At the PBEsol level, LuBiO3 (R3c) (remark: doubtful) shows a hole conductivity effective mass (directional harmonic mean) of 2.425 m_0.
According to r2SCAN, In4AlP4Sb (Imm2) (remark: doubtful) has a hole conductivity effective mass (directional harmonic mean) of 0.187 m_0.
According to PBEsol, RbNa2VO4 (I-42m) (remark: doubtful) has a hole conductivity effective mass (directional harmonic mean) of 3.496 m_0.
According to r2SCAN+D4, C10H4N2S2 (P21/c) has a hole conductivity effective mass (directional harmonic mean) of 2.831 m_0.